First-principles data

At the r2SCAN shifted to the HSE06 gap level, Sr4SnO6 (R-3c) shows an ordinary-ray index of refraction at a wavelength of 589 nm of 1.89 and a n_c(589 nm) of 1.91.
At the r2SCAN+rVV10 shifted to the HSE06 gap level, Ba2PtSe (R-3m) shows an ordinary-ray index of refraction at a wavelength of 589 nm of 3.25 and a n_c(589 nm) of 3.46.
At the r2SCAN+rVV10 shifted to the HSE06 gap level, TlCaVS4 (P21/m) shows a refractive index at 589 nm nearly normal to the bc plane of 2.84, a 589 nm refractive index for polarization 7° off the c-axis of 2.87 and a refractive index at 589 nm for light polarized along b of 2.95.
At the r2SCAN+rVV10 shifted to the HSE06 gap level, Ge4As2Te7 (R-3m) shows an ordinary-ray index of refraction at a wavelength of 589 nm of 4.01 and a n_c(589 nm) of 4.26.
At the r2SCAN+rVV10 shifted to the HSE06 gap level, Rb3Al2As3 (P21/m) shows a refractive index at 589 nm nearly normal to the bc plane of 2.77, a 589 nm refractive index for polarization 6° off the c-axis of 3.03 and a refractive index at 589 nm for light polarized along b of 3.06.
According to r2SCAN+rVV10 shifted to the HSE06 gap, Cs2ZnTiS4 (Fddd) has a real part of the refractive index for E ∥ a at 589 nm of 2.23, a refractive index at 589 nm for light polarized along b of 2.10 and a n_c(589 nm) of 2.08.
According to r2SCAN shifted to the HSE06 gap, CaVO2(PO4) (P21/c) has a 589 nm refractive index for polarization 29° off the c-axis of 1.94, a principal refractive index at 589 nm (34° from a) of 2.00 and a refractive index at 589 nm for light polarized along b of 2.09.
At the r2SCAN+rVV10 shifted to the HSE06 gap level, NbOCl2 (C2/m) shows a refractive index at 589 nm normal to the bc plane of 2.13, a refractive index at 589 nm for light polarized along b of 2.40 and a n_c(589 nm) of 2.82.
At the r2SCAN+rVV10 shifted to the HSE06 gap level, Sr2VS4 (Pnn2) shows a real part of the refractive index for E ∥ a at 589 nm of 1.56, a refractive index at 589 nm for light polarized along b of 1.44 and a n_c(589 nm) of 1.72.
At the r2SCAN+rVV10 shifted to the HSE06 gap level, Ra3Te2Se (P-3m1) shows an ordinary-ray index of refraction at a wavelength of 589 nm of 2.41 and a n_c(589 nm) of 2.42.
According to r2SCAN+U shifted to the HSE06 gap, FeScIn2O6 (R3) has an ordinary-ray index of refraction at a wavelength of 589 nm of 2.14 and a n_c(589 nm) of 2.08.
According to r2SCAN+rVV10 shifted to the HSE06 gap, TlPuGeS3 (P21/m) has a principal refractive index at 589 nm (32° from a) of 2.93, a 589 nm refractive index for polarization 43° off the c-axis of 3.17 and a RI (λ = 589 nm, close to the ac-plane normal) of 3.39.